Simulation summary

NbWSe2S2 (space group P-6m2, #187), 4 + 4 superlattice by PBE+D3(BJ) => E_f -0.86 eV/atom
Ti2MoWSe8 (space group P-6m2, #187), 1 + 1 superlattice by r2SCAN+D3(BJ) => ρ 6.567 g cm⁻³, mean nearest-neighbour distance 2.542 Å, a-axis lattice constant 3.383 Å, c 25.69 Å, average distance between Mo and its 6 nearest neighbours 2.544 Å, average distance between W and its 6 nearest neighbours 2.547 Å
GeBiSbTe4, freestanding sheet, two layers, turned 180°, Te over Ge by HSE06 (remark: doubtful: the gap is so narrow that the bands may be crossed or inverted) => theoretical smallest valence-to-conduction band gap at the same k-point 0.168 eV
BiSbSTe2, freestanding sheet by optB88-vdW => theoretical band-gap energy 0.92 eV
NaBiTe2 (space group I41/amd) by r2SCAN+rVV10 (remark: doubtful) => hole eff. mass (directional harmonic avg.) 0.712 m_e
MoSSe, freestanding sheet, two layers, parallel, S over Se by PBE+D3(BJ) (remark: doubtful) => IP 4.58 eV
Co2GeSi (space group Pmn21, #31) by PET-OMat-S (machine-learned potential) => E_f -0.35 eV/atom
HfSnCl8 (space group P-1), 2 + 2 superlattice by r2SCAN+D3(BJ) => average electron effective mass 1.97 m_e